r2SCAN+D4 gives ZrH2As2O6 (P-3m1) a formation energy of -1.7 eV/atom. r2SCAN+D4 gives WNbS4 (Pmmn) a formation energy of -1.1 eV/atom. r²SCAN predicts that AlBiTeCl4 (I-4) has a formation energy of -1.3 eV/atom. HSE gives ordered Mg0.8Zn0.2Se (R3m) a formation energy of -1.3 eV/atom. vdW-DF-cx predicts that Ca18ScGa17Se18S27 (P3m1) has a formation energy of -1.4 eV/atom. r²SCAN gives CuCaGe2O6 (C2/c) a formation energy of -1.9 eV/atom. r2SCANh predicts that Zn16HgMg7S24 (Pm) has a formation energy of -1.2 eV/atom. r2SCAN+rVV10 gives sodium octahydridotriborate (Pmmn) a formation energy of -0.2 eV/atom. r²SCAN predicts that SnZnCu2Se2S2 (C2) has a formation energy of -0.5 eV/atom. r²SCAN predicts that In5IrCa (P4/mmm) has a formation energy of -0.4 eV/atom. HSEsol gives zinc-blende aluminium phosphide a formation energy of -0.7 eV/atom. In experiments on AlP (F-43m), the formation enthalpy is -166.5 kJ/mol (single crystal, 298 K). r²SCAN predicts that NbTa3CaO11 (P6322) has a formation energy of -3.2 eV/atom. r²SCAN gives barium metaantimonate (P-31m) a formation energy of -2.1 eV/atom. r²SCAN gives W19La2O57 (P-1) a formation energy of -2.4 eV/atom. r²SCAN predicts that GaMg6Ge2 (P-62m) has a formation energy of -0.2 eV/atom. r²SCAN predicts that Au2CaSi (P21/c) has a formation energy of -0.6 eV/atom. r2SCAN+rVV10 predicts that ordered Mg0.4Cd0.6Se (I-4m2) has a formation energy of -1.0 eV/atom. r²SCAN gives Cd31RuSe32 (P1) a formation energy of -0.6 eV/atom. r²SCAN predicts that LiPr2C2N4F3 (C2/c) has a formation energy of -2.1 eV/atom. r2SCAN+rVV10 gives Mg2SiSe4 (Pnma) a formation energy of -1.1 eV/atom. r2SCAN0 gives Lu8Y7MoO24 (P-3m1) a formation energy of -3.7 eV/atom. r²SCAN predicts that Ir4Fe (I4/m) has a formation energy of -0.1 eV/atom. r²SCAN predicts that MnCuAl2 (P4/mmm) has a formation energy of -0.3 eV/atom. r²SCAN gives Pt2Zr4N (Fd-3m) a formation energy of -1.3 eV/atom. r²SCAN gives Ni2CaF6 (Pbcn) a formation energy of -2.9 eV/atom. r²SCAN gives GdRbO2 (R-3m) a formation energy of -2.9 eV/atom. r2SCAN+rVV10 predicts that Sc5As4Se (Immm) has a formation energy of -1.7 eV/atom. r2SCAN+rVV10 predicts that In3AsSe6 (P-1) has a formation energy of -0.5 eV/atom. r²SCAN predicts that In4Ba5Te4S7 (Imm2) has a formation energy of -1.6 eV/atom. r²SCAN predicts that AlHg2CuTe4 (Pmn21) has a formation energy of -0.3 eV/atom. r2SCAN+rVV10 predicts that potassium hexafluorouranate(IV) (P-62m) has a formation energy of -3.7 eV/atom. r2SCAN+rVV10 predicts that CuGa2AsTe2 (I-4m2) has a formation energy of -0.3 eV/atom.